First-principles data

Q: What does DFT (r2SCAN) give for a neutral Ca vacancy in CaAg5 (F-43m) (24-atom cell)?
A: The mean outward NN displacement Δr around the defect is -0.027 angstrom and the maximum host-atom displacement Δr_max is 0.051 angstrom.

Task: estimate the DFT (r2SCAN) result for a neutral missing phosphorus atom (VP) (site 5 of 5) in In6 P5 Sb1 (P3m1) (36-atom supercell).
Answer: mean outward NN displacement Δr around the defect -0.398 angstrom and maximum host-atom displacement Δr_max 1.285 angstrom

Q: What does DFT (PBEsol) give for a neutral missing niobium atom (VNb) (site 1 of 2) in Ge1 Mg1 Nb2 O8 (Cm) (36-atom supercell)?
A: The mean outward NN displacement Δr around the defect is 0.145 angstrom and the maximum host-atom displacement Δr_max is 0.527 angstrom.

Task: estimate the DFT (r2SCAN) result for a neutral missing silicon atom (VSi) in Nb2 Pt1 Si2 (P4/mbm) (30-atom supercell).
Answer: mean outward NN displacement Δr around the defect -0.071 angstrom and maximum host-atom displacement Δr_max 0.152 angstrom